Simulation summary

Formula  Symmetry  System  Method  Remark  Result
Ge on Ni's site in amorphous Ni50Zr50  -  mean over sites  PBEsol on r²SCAN geometries  the same calculation in r2SCAN missed its lab check; a learned potential made the glass; only 2 sites gave a value; sites were chosen for an easy hop of the host's atom  ΔEa vs Ni self-diffusion, vacancy hop (barrier difference − binding) 0.09 eV
(101) surface of α-cristobalite SiO2 with 4.9 Q³ silanols/nm²  -  band of the Si-O stretch of OH bonded to Si (the lower in wavenumber of 2 such; one mode per cell) at the reacting site after the step O-SiMe3* + ZnEt2 → O-ZnEt* + SiMe3Et (earlier: SiMe3(NMe2) binds at O-H and loses NMe2 as HNMe2), supercell cross-section 1.6 nm²  DFT-PBEsol  such values missed their lab check in r2SCAN+rVV10; the product may have lower forms  ν̃_harm 879 1/cm
aqueous-phase hydrolysis of the Ti-O linkage by water in the TiF3-OTi(OH)3 cluster representing TiO2  -  pure-water hydrolysis, 3 explicit water molecules added  ωB97M-V/SMD//B3LYP-D4  this method missed its lab check; the change with temperature is unreliable; the metal has fewer neighbors than in many solids, so may react far more easily than its film; the metal may hold too few waters; ωB97M-V's barriers on metals are below measured ones; forms with a further bridge, which can be much lower, were left out  activation free energy at 80 °C (largest rise from the reactants or any earlier minimum) 49.4 kJ/mol; log10 of the Eyring rate constant per bond (s⁻¹) in pure water at 80 °C 5.6; activation free energy at 160 °C (largest rise from the reactants or any earlier minimum) 50.9 kJ/mol; log10 of the Eyring rate constant per bond (s⁻¹) in pure water at 160 °C 6.8
cleavage of CH2NH* into CHNH* and H* on Al/Cu-terminated η2-CuAl(001) (setting with b shortest and a longest)  -  -  rev-vdW-DF2  this method missed its lab check  activation barrier relative to the adsorbed reactant 0.70 eV; ETS relative to the gas-phase reactant -1.48 eV
a 6-atom Re cluster on bare rutile TiO2(110)  -  lowest form found, unreacted with the surface  HSE06+D3(BJ)//r²SCAN+rVV10  the same calculation in r2SCAN+rVV10 missed its lab check; the program warned about an electronic state; depends on the slab's thickness  average binding energy per atom of the supported cluster, free-atom reference (positive = bound) 4.72 eV
V_O with SH added, near the amorphous Al2O3/amorphous InGaZnO4 interface  -  d_int = 0.2 Å (in a-InGaZnO4, from interface #1)  hybrid DFT (HSE06)  one site in one model; a lower structure may be missing; the passivant doesn't stay bonded at the defect; an unsure charge correction; not checked against measurements  binding energy relative to an isolated SH radical (positive if bound) with the Fermi level at the valence band maximum of amorphous InGaZnO4 7.44 eV; SH binding energy Eb (vs. free radical, positive = bound, EF at a-InGaZnO4 midgap) 3.51 eV
amorphous oxide with a metal composition of In:Ga:Zn = 2:3:1  -  O vacancy holding one H (charge 0; as H on metal; the missing O was bonded to 1 In, 1 Ga and 1 Zn; nearest metals Ga at 1.9 Å, Zn at 2.0 Å, In at 2.1 Å, In at 3.2 Å and In at 3.2 Å)  DFT (r2SCAN)  not checked against measurements; a learned potential made the glass; it may ionize in a larger cell; this form is never the stable one in HSE06  rms width of the whole ESR spectrum from In, Ga and H hyperfine coupling 787.2 mT; rms width of the whole ESR spectrum from In, Ga and H hyperfine coupling with the dominant nucleus omitted 27.8 mT; unpaired-spin participation ratio relative to the cell size (about 170 atoms) 0.027
clean Ir(111)  -  ordered monolayer of the amine C8H19N (R-NH2 → RNH2*, R = octyl), coverage 5.24 molecules nm⁻², 1 per surface cell  BEEF-vdW on rev-vdW-DF2 geometries  not checked against measurements; a thicker slab probably binds a little more strongly  ΔE_rxn per molecule (vs uncoated surface + gas, negative if favourable) -1.08 eV
β-Ga2O3  C2/m, #12  gold substitutional on gallium, charge -1, spin 1/2, on the Ga site with 6 O at a mean 2.00 Å, about C1 symmetry, nucleus: O with 2 Ga at 1.80 Å and 1 Au at 2.09 Å, 2.09 Å from the atom with the most spin  hybrid DFT (HSE06)  -  Fermi contact hyperfine coupling a_iso of ¹⁷O -84.0 MHz; axial component of the ¹⁷O hyperfine tensor, (A∥ − A_iso)/2 -13.0 MHz; ¹⁷O quadrupolar coupling constant CQ 7.48 MHz; ηQ 0.10; ∫(ρ↑ − ρ↓) dV over the atom's Voronoi cell 0.081 electrons; s-orbital spin population in the atom's PAW sphere 0.010 electrons
W(110) slab, initially bare, with I surface coverage of 1.2 atoms per square nanometre  -  reaction I(g) → I(surface), 0.85 nm^2 surface supercell  RPBE//r²SCAN+rVV10  r2SCAN+rVV10 missed its lab check  mean ΔE_rxn from zero up to this coverage -2.96 eV
hydroxylated α-Al2O3(0001), with 15.3 bridging OH per nm²  -  band of the symmetric Si-C stretch of CH3 bonded to Si (one mode per cell) at the reacting site after the step O-H* + O-SiMe2(NMe2)* → (O)2SiMe2* + HNMe2 (earlier: SiMe2(NMe2)2 binds at O-H and loses NMe2 as HNMe2), 1.4 nm² cell  r²SCAN+rVV10  not checked against measurements; the product may have lower forms  infrared intensity per cell for polarization perpendicular to the surface 0.4 km/mol
2H-WS2  -  complex of a sulfur-site vacancy and hydrogen at an interstitial site, 2H polytype, at the measured lattice, charge -1, C3v symmetry, local vibrational mode: the 2nd highest of 2, 2-fold degenerate  hybrid DFT (HSE06)  the ground state's spin is unsure  ν_harm 472 1/cm
HfO2 (monoclinic, (001) orientation) on SiO2 (amorphous)  -  O vacancy (charge -1; spin moment 1 μB; 0.8 Å into the monoclinic HfO2 from the interface; nearest its centre are Hf at 1.7 Å, Hf at 1.8 Å and O at 2.5 Å) in a stack  PBEsol on HSE06 geometries  atoms' shifts narrowly missed their lab check; one small model of the interface  initial-state O 1s XPS shift produced by the defect at a single atomic site 3.0 Å from its center -0.38 eV; initial-state contribution to the defect-induced O 1s binding-energy shift ΔEB of an individual atom 3.1 Å from the defect center (algebraically 3rd highest of 3 distinct shifts at that distance) -0.36 eV; initial-state O 1s shift from the defect for the 2nd highest-valued of 3 atom sorts at 3.1 Å from the defect's centre, averaged over 2 atoms -0.24 eV; defect-induced ΔEB(O 1s) (initial state, one atom 3.1 Å from the defect center, highest of 3 distinct values there) -0.19 eV; initial-state Hf 4f XPS shift produced by the defect at a single atomic site 3.3 Å from its center -0.27 eV; initial-state O 1s XPS shift produced by the defect at a single atomic site 3.6 Å from its center -0.34 eV
monoclinic HfO2  P21/c  Ca on Hf's site next to interstitial Li, charge -1, atom: O with 2 Hf at 1.99 to 2.07 Å, 1 Li at 2.04 Å and 1 Ca at 2.26 Å, 2.0 Å from the defect  r²SCAN ΔSCF  such values missed their lab check  O 1s BE shift referenced to the same crystallographic site in the pristine host -0.64 eV; O 1s core-level shift with respect to the site-averaged pristine bulk value -0.88 eV; initial-state term of ΔEB(O 1s) (defective minus perfect crystal, same site) -0.70 eV; final-state relaxation contribution to the O 1s BE shift from the perfect-lattice value at the same site 0.06 eV
aqueous conversion of [Sr(H3SiO4)(OH)(H2O)6] (distorted dodecahedral, singlet, ligand bound by 1 OH, protonated at O ×2 and coordinated O) to [Sr(H2SiO4)(H2O)6] (dodecahedral, singlet, ligand bound by 2 O, protonated at O ×2)  -  balanced by liquid water; ligand, in any protonation state: silicate  ωB97M-V/SMD//B3LYP-D4 with no outer waters  not checked against measurements  ΔG° at 25 °C -1.0 kJ/mol
elementary step Co(CH2CCH2)(CO)2* + * → Co(CH2CCH2)(CO)* + CO* on Co(0001)  -  -  harmonic transition-state theory on RPBE//rev-vdW-DF2  the saddle has no imaginary mode on a rigid slab; an earlier saddle may be higher  log10(kf/s⁻¹) at 200 °C 13.0; log10(kf/s⁻¹) at 300 °C 13.1; log10(kf/s⁻¹) at 400 °C 13.1; log10(k_rev/s⁻¹) at 300 °C, per site at unit coverages 8.9